K10PdPtAg2O4 [I4/mmm]
functional: r2SCAN meta-GGA
ΔE$_{mix}$ vs. P4/mmm K$_5$PtAgO$_2$ and P4/mmm K$_5$PdAgO$_2$: 0.076 meV atom⁻¹